Simulation summary

As measured, SiC (phase not stated) has a density of 3.21 g/cm³ (platelets).
Q: What does r2SCAN meta-GGA give for SiC in P63/mmc?
A: The mass density is 4.006 g/cm^3, the nearest-neighbor distance averaged over all atoms is 2.025 angstrom, the lattice constant a is 2.857 angstrom, the cell parameter along the c axis is 4.702 angstrom and the shortest Si nearest-neighbor distance is 2.025 angstrom.

Task: estimate the r2SCAN meta-GGA result for AlF6Sr in Fm-3m, no. 225 ((001)-plane biaxial strain: +2.4%).
Answer: mass density 2.447 g/cm^3, nearest-neighbor distance averaged over all atoms 1.876 angstrom, shortest F–neighbor distance in the first coordination shell 1.786 angstrom, maximum first-shell F–neighbour separation r_max 1.813 angstrom and ε_⊥ (normal to the (001) plane) -0.547 %